{"formula": "Ti(cyclo[CCHCHCHCH])(CH3)2Cp adsorbed on N/Ti-terminated TiN(100)", "xc": "rev-vdW-DF2", "total net Bader charge summed over the adsorbate atoms [e]": -1.03, "ΔΦ (after minus before adsorption) at one adsorbate per 1.34 nm² [eV]": 0.47, "ω_max of the adsorbate (harmonic) [cm⁻¹]": 3172}
{"formula": "C2H5 on Co/Si-terminated CoSi(100) with 15.4 preadsorbed Si atoms per nm²", "case": "1.17 nm² cell", "xc": "rev-vdW-DF2", "remark": "the surface itself rearranges; the layer rearranges into a higher form than its reference, and a lower one may exist", "total net Bader charge summed over the adsorbate atoms [e]": -0.61, "work function shift upon adsorption [eV]": -0.31, "ω_max of the adsorbate (harmonic) [cm⁻¹]": 2997}
{"formula": "atomic Br adsorbed on bare CoSi2(111), ending in a Si-Co-Si trilayer", "case": "coverage 0.91 per nm²", "xc": "r2SCAN+rVV10", "q_ads (Bader, net) [e]": -0.54, "Δφ upon adsorption [eV]": -0.16, "absolute Hirshfeld spin moment of the adsorbate [Bohr magnetons]": 0.00}
{"formula": "H2 on Ru(0001) in the presence of preadsorbed Cp (2.5 × 10¹⁴ cm⁻²)", "case": "1.59 nm² cell", "xc": "rev-vdW-DF2", "remark": "an adsorbed state may be short-lived", "total net Bader charge summed over the adsorbate atoms [e]": -0.11, "work function shift upon adsorption [eV]": -0.09, "ω_max of the adsorbate (harmonic) [cm⁻¹]": 2016}
{"formula": "C2H6 adsorbed on hydroxylated monoclinic HfO2(-111), with 2.3 terminal OH and 2.3 bridging OH per nm²", "case": "coverage 0.76 per nm², intact", "xc": "r2SCAN+rVV10", "q_ads (Bader, net) [e]": 0.00, "adsorbate-induced shift of the vacuum level [eV]": -0.12}
{"formula": "hydroxylated monoclinic ZrO2(-111) (4.5 bridging OH per nm²) with adsorbed CF3", "case": "coverage 0.75 per nm², intact", "xc": "r2SCAN+rVV10", "remark": "the gap nearly closes, so it's sensitive to the cell and method; a bond of the surface opens", "q_ads (Bader, net) [e]": 0.50, "adsorbate-induced shift of the vacuum level [eV]": 0.47, "absolute Hirshfeld spin moment of the adsorbate [Bohr magnetons]": 0.00}
{"formula": "adsorbed CCHCHCHC on Si–Ti-terminated C54-TiSi2(131) (lattice constants ordered a < b < c)", "xc": "rev-vdW-DF2", "total net Bader charge summed over the adsorbate atoms [e]": -3.47, "ΔΦ (after minus before adsorption) at one adsorbate per 1.11 nm² [eV]": -0.17, "ω_max of the adsorbate (harmonic) [cm⁻¹]": 3073}
{"formula": "TiCl4 on the fully C–H terminated 4H-SiC(000-1) surface", "case": "coverage 1.02 per nm², intact", "xc": "r2SCAN+rVV10", "remark": "the gap nearly closes, so it's sensitive to the cell and method", "q_ads (Bader, net) [e]": -0.09, "adsorbate-induced shift of the vacuum level [eV]": 0.44}
{"formula": "CNH on Si-terminated Mo5Si3(110)", "xc": "rev-vdW-DF2", "total net Bader charge summed over the adsorbate atoms [e]": -0.66, "ΔΦ (after minus before adsorption) at one adsorbate per 1.01 nm² [eV]": -0.37, "ω_max of the adsorbate (harmonic) [cm⁻¹]": 3396}
{"formula": "atomic H adsorbed on Rh(111) precovered with 6.0 I per nm²", "case": "1.01 nm² cell", "xc": "rev-vdW-DF2", "total net Bader charge summed over the adsorbate atoms [e]": -0.14, "work function shift upon adsorption [eV]": 0.01, "ω_max of the adsorbate (harmonic) [cm⁻¹]": 1165}
{"formula": "SiHF on Si-terminated NiSi2(111)", "xc": "rev-vdW-DF2", "total net Bader charge summed over the adsorbate atoms [e]": 0.04, "ΔΦ (after minus before adsorption) at one adsorbate per 1.15 nm² [eV]": 0.29, "ω_max of the adsorbate (harmonic) [cm⁻¹]": 2100}
{"formula": "SiF3 on clean Cu(111)", "case": "coverage 1.14 per nm², intact", "xc": "r2SCAN+rVV10", "q_ads (Bader, net) [e]": -0.12, "Δφ upon adsorption [eV]": 0.66, "absolute Hirshfeld spin moment of the adsorbate [Bohr magnetons]": 0.00}
{"formula": "BCl3 over fluorinated β-Ga2O3(010) bearing F at 2.9 nm⁻² in terminal and 8.7 nm⁻² in bridging sites", "case": "coverage 0.73 per nm², intact", "xc": "r2SCAN+rVV10", "remark": "the surface is metastable, as it has a lower form", "q_ads (Bader, net) [e]": 0.26, "adsorbate-induced shift of the vacuum level [eV]": -0.29}
{"formula": "DMATMS adsorbed on the bare Pt(111) surface", "case": "coverage 0.94 per nm², intact", "xc": "r2SCAN+rVV10", "q_ads (Bader, net) [e]": 0.26, "Δφ upon adsorption [eV]": -1.61}
{"formula": "atomic H adsorbed on GaAs(100)-(2×2), ending in As-S pairs", "case": "coverage 0.78 per nm²", "xc": "r2SCAN+rVV10", "remark": "a bond of the surface opens", "q_ads (Bader, net) [e]": 0.04, "adsorbate-induced shift of the vacuum level [eV]": 0.00, "absolute Hirshfeld spin moment of the adsorbate [Bohr magnetons]": 0.03}
{"formula": "CoCp2 adsorbed on bare Co(0001)", "case": "coverage 1.19 per nm², intact", "xc": "r2SCAN+rVV10", "remark": "partly dissociated, with a bond stretched by over 18%; at best metastable, as a reacted form is lower in r2SCAN+rVV10", "q_ads (Bader, net) [e]": -0.69, "Δφ upon adsorption [eV]": -1.46, "absolute Hirshfeld spin moment of the adsorbate [Bohr magnetons]": 1.93}
{"formula": "SiH2N(CH3)2* on Mo(321)", "xc": "rev-vdW-DF2", "total net Bader charge summed over the adsorbate atoms [e]": -0.60, "ΔΦ (after minus before adsorption) at one adsorbate per 1.11 nm² [eV]": -0.52, "ω_max of the adsorbate (harmonic) [cm⁻¹]": 3010}
{"formula": "SiH2Cl2 adsorbed on the clean NiSi(010) surface, indexed in the Pnma setting with b shortest", "case": "coverage 0.89 per nm², intact", "xc": "r2SCAN+rVV10", "remark": "the thin slab distorts; the surface is metastable, as it has a lower form; at best metastable, as a reacted form is lower in r2SCAN+rVV10", "q_ads (Bader, net) [e]": -0.92, "Δφ upon adsorption [eV]": 0.08}
{"formula": "W(CO)6/Cl/Si0.5Ge0.5(100)-(2×1) with 1 ML Cl, i.e. one Cl per surface dimer atom", "case": "coverage 0.82 per nm², intact", "xc": "r2SCAN+rVV10", "remark": "one random arrangement of the alloy", "q_ads (Bader, net) [e]": -0.03, "adsorbate-induced shift of the vacuum level [eV]": -0.03}
{"formula": "Rh(C2H5)F on Al/Rh-terminated RhAl(110)", "xc": "rev-vdW-DF2", "total net Bader charge summed over the adsorbate atoms [e]": -1.13, "ΔΦ (after minus before adsorption) at one adsorbate per 1.01 nm² [eV]": -0.52, "ω_max of the adsorbate (harmonic) [cm⁻¹]": 3037}
{"formula": "SiC* on Ir(211)", "xc": "rev-vdW-DF2", "total net Bader charge summed over the adsorbate atoms [e]": 0.30, "ΔΦ (after minus before adsorption) at one adsorbate per 1.09 nm² [eV]": -0.07, "ω_max of the adsorbate (harmonic) [cm⁻¹]": 587}
{"formula": "AlEt3 adsorbed on Si(100)-(2×1), with one H on each dimer atom", "case": "coverage 0.85 per nm², intact", "xc": "r2SCAN+rVV10", "q_ads (Bader, net) [e]": -0.01, "adsorbate-induced shift of the vacuum level [eV]": 0.20}
{"formula": "HfCl4 on fluorinated bixbyite In2O3(111) (10.1 F/nm²)", "case": "coverage 0.56 per nm², intact", "xc": "r2SCAN+rVV10", "remark": "one of several forms of this termination; a bond of the surface opens", "q_ads (Bader, net) [e]": 0.16, "adsorbate-induced shift of the vacuum level [eV]": 0.56}
{"formula": "acetone adsorbed on α-cristobalite SiO2(101) with 2.4 OSiMe3 and 2.4 OH per nm²", "case": "coverage 0.61 per nm², intact", "xc": "r2SCAN+rVV10", "remark": "distant slab atoms move, so it may depend on the cell's size; one of several forms of this termination; at best metastable, as a reacted form is lower in r2SCAN+rVV10", "q_ads (Bader, net) [e]": 0.02, "adsorbate-induced shift of the vacuum level [eV]": -0.35}
{"formula": "CH2C(CH2)N on Si-terminated TaSi2(10-12)", "xc": "rev-vdW-DF2", "total net Bader charge summed over the adsorbate atoms [e]": -2.05, "ΔΦ (after minus before adsorption) at one adsorbate per 1.53 nm² [eV]": -0.30, "ω_max of the adsorbate (harmonic) [cm⁻¹]": 3141}
{"formula": "Sb(SiMe3)3 adsorbed on hydroxylated α-Al2O3(0001), with 15.3 bridging OH per nm²", "case": "coverage 0.73 per nm², intact", "xc": "r2SCAN+rVV10", "q_ads (Bader, net) [e]": 0.08, "adsorbate-induced shift of the vacuum level [eV]": -0.14}
{"formula": "Cl adatom on freestanding monolayer WSe2", "case": "coverage 0.66 per nm²", "xc": "r2SCAN+rVV10", "q_ads (Bader, net) [e]": -0.40, "adsorbate-induced shift of the vacuum level [eV]": 0.53, "absolute Hirshfeld spin moment of the adsorbate [Bohr magnetons]": 0.46}
{"formula": "RuO4/fluorinated w-ZnO(10-10) (11.9 F nm⁻²)", "case": "coverage 0.75 per nm², intact", "xc": "r2SCAN+rVV10", "remark": "the surface is metastable, as it has a lower form", "q_ads (Bader, net) [e]": -0.08, "adsorbate-induced shift of the vacuum level [eV]": -0.30}
{"formula": "CCHCHCC on the Al/Ni-terminated (110) surface of NiAl at an initial O coverage of 8.5 atoms nm⁻²", "case": "0.94 nm² cell", "xc": "rev-vdW-DF2", "remark": "the layer rearranges into a higher form than its reference, and a lower one may exist", "total net Bader charge summed over the adsorbate atoms [e]": -2.10, "work function shift upon adsorption [eV]": -0.64, "ω_max of the adsorbate (harmonic) [cm⁻¹]": 3099}
{"formula": "AsH3 adsorbed on Ge(100)-(2×1), with one Cl on each dimer atom", "case": "coverage 0.78 per nm², intact", "xc": "r2SCAN+rVV10", "q_ads (Bader, net) [e]": 0.02, "adsorbate-induced shift of the vacuum level [eV]": -0.01}
{"formula": "Si2Cl6 on clean W(110)", "case": "coverage 0.88 per nm², intact", "xc": "r2SCAN+rVV10", "remark": "at best metastable, as a reacted form is lower in r2SCAN+rVV10", "q_ads (Bader, net) [e]": -0.29, "Δφ upon adsorption [eV]": -1.09}
{"formula": "SiH3(NMe2) adsorbed on bare MgO(100)", "case": "coverage 0.71 per nm², intact", "xc": "r2SCAN+rVV10", "q_ads (Bader, net) [e]": -0.07, "adsorbate-induced shift of the vacuum level [eV]": 0.23}